| compound | space group | system | functional | frequency at which the normalised accumulated lattice thermal conductivity for 100 nm crystallites reaches 50% [cm-1] | frequency at which the normalised accumulated lattice thermal conductivity for 100 nm crystallites reaches 90% [cm-1] |
|---|---|---|---|---|---|
| K2S3 | Cmc21 | at 300 K | r²SCAN+rVV10 | 52 | 107 |